Simulation summary

## digallium pentatelluride in No. 36
r2SCAN+rVV10 results
remark: doubtful
hole conductivity effective mass (directional harmonic mean): 0.495 m_0

## AuGaTe2 in No. 72, 2D form, 1 ML
rev-vdW-DF2 results
hole conductivity effective mass (directional harmonic mean): 0.243 m_0

## Mg2TiGeN4 in No. 31
r2SCAN meta-GGA results
hole conductivity effective mass (directional harmonic mean): 1.492 m_0

## ZrSe2 in P63mc, sheet, 1 layer
TASK results
hole conductivity effective mass (directional harmonic mean): 0.227 m_0

## MgNbOsGa in No. 216
DFT-LDA results
hole conductivity effective mass (directional harmonic mean): 0.466 m_0

## BaSrLa2CoTe2O12 in No. 146
r2SCAN meta-GGA results
remark: doubtful
hole conductivity effective mass (directional harmonic mean): 7.686 m_0

## In2SiS2Se in P-1
DFT-LDA results
remark: doubtful
hole conductivity effective mass (directional harmonic mean): 0.730 m_0

## CsRbBi2O5 in P1
DFT (PBEsol) results
remark: doubtful
hole conductivity effective mass (directional harmonic mean): 1.334 m_0

## Ba2MgS2I2 in No. 139
DFT (PBEsol) results
hole conductivity effective mass (directional harmonic mean): 0.862 m_0
G_VRH: 19.56 GPa
VRH-averaged elastic modulus E: 49.62 GPa
elastic tensor component C11: 73.44 GPa
elastic tensor component C12: 27.78 GPa

## NaLi2MoO3F3 in No. 146
vdW-DF3-opt1 results
hole conductivity effective mass (directional harmonic mean): 4.028 m_0
G_VRH: 32.80 GPa
VRH-averaged elastic modulus E: 82.74 GPa
elastic tensor component C11: 106.1 GPa
elastic tensor component C12: 36.57 GPa
elastic tensor component C13: 31.33 GPa

## PbRuO3 in P21/m
HSE12 results
hole conductivity effective mass (directional harmonic mean): 0.726 m_0

## Li4SiGeS6 in Cm
DFT (PBEsol) results
hole conductivity effective mass (directional harmonic mean): 0.993 m_0
G_VRH: 10.33 GPa
VRH-averaged elastic modulus E: 28.52 GPa
frequency of the highest optical mode at Γ in the computed cell: 584.5 cm-1
median optical transition energy: 6.398 eV
mixing enthalpy with respect to Imm2 Li2GeS3 and Imm2 Li2SiS3: -0.869 meV atom⁻¹